Computed values

crystal & symmetry & system & functional & remark & result \\
\hline
ordered In$_{0.25}$Ga$_{0.75}$Se & #44 & As$_{Se}$ (site 3 of 4), 1 in every 16 substituted & r²SCAN+D3(BJ) & - & a 3.835 angstrom; b-axis length 31.81 angstrom; c-axis lattice parameter 6.663 angstrom; average bond length at the dopant site (3 nearest neighbors) 2.454 angstrom; per-atom volume change ΔV/V$_0$ -1.080 % \\
PtRhW & #107 & (110)-oriented surface, 7.8 Å slab & r²SCAN & - & workfunction 4.98 eV \\
ordered Sc$_{0.875}$Al$_{0.125}$N & #10 & V$_{Sc}^{0}$ (site 1 of 5), pure-element reservoirs, 32-atom supercell & GGA-PBEsol & doubtful & defect formation enthalpy ΔH$_f$ 9.53 eV \\
Zn$_9$Pt$_2$Y$_3$ & #12 & V$_{Zn}^{0}$ (8-fold site), 28-atom simulation cell & r²SCAN & - & DOS near E$_F$ (about ±0.4 eV) 0.465 states/eV per atom \\
Ca2TiO4 & Fddd & neutral Ti vacancy, 28-atom cell, from the pure elements & HSE06 & doubtful: the run may have ended in a false, metastable or unconverged electronic or spin state & defect formation enthalpy ΔH$_f$ 16.47 eV \\
La2Rh2Zn & - & (001) film, about 12 Å thick (on the ordered crystal's own axes), with Co for the outermost Rh & optB88-vdW & - & computed energy gap 0.00 eV \\
FeBaO$_6$I & #149 & - & GGA-PBEsol & not the ground state & volume per atom 15.0 Å³/atom \\
ZnAgAsO$_4$ & #82 & - & LDA & doubtful: it relaxed to a cell whose proportions differ from the given one's by over 8% & lowest zone-center optical phonon frequency (negative if imaginary) 73.05 cm^-1 \\
ordered Mg$_{2.5}$Zn$_{0.5}$Ga$_2$ & #123 & (110)-oriented surface, 9.3 Å slab & r²SCAN+SOC & doubtful: it includes the strain energy of another functional's geometry & surface energy 0.68 J/m^2 \\
SrSn2 & P-3m1 & Bi substituting for Sn, 1 in 18 & PET-OMAD-S (machine-learned potential) & - & ΔE$_{sub}$ 0.33 eV \\
ordered Hf$_{0.8}$Ti$_{0.2}$C & #87 & (100)-oriented surface, 3.6 Å slab & SG4 & - & workfunction 3.50 eV \\
PdPtCo$_2$Si$_2$ & #115 & - & HSE06 & - & computed energy gap 0.00 eV \\
BaSr3Zn8Al2Sn6 & Fmm2 & - & r²SCAN+SOC & doubtful: it includes the strain energy of another functional's geometry & mixing energy relative to Ba$_2$Zn$_4$AlSn$_3$ and Sr$_2$Zn$_4$AlSn$_3$ in the P-4m2 structure 2.561 meV per atom \\
RuMo$_8$ & #139 & - & PET-OMAD-S (machine-learned potential) & - & C44 75.80 GPa; ν$_{VRH}$ 0.357; polycrystalline longitudinal sound velocity 5.955 km/s; aggregate shear-wave velocity V$_S$ 2.808 km/s; θ$_D$^el 380.1 K \\
RuMoTi$_2$ & #123 & V$_{Ru}^{0}$, 32-atom simulation cell & r²SCAN & - & DOS near E$_F$ (about ±0.4 eV) 0.929 states/eV per atom \\
NiCaSi$_2$ & - & film with its surfaces parallel to the (11-20) planes, ~8 Å thick, indexed on the ordered crystal's axes & SG4 & - & DOS near E$_F$ (about ±0.2 eV) 0.419 states/eV per atom \\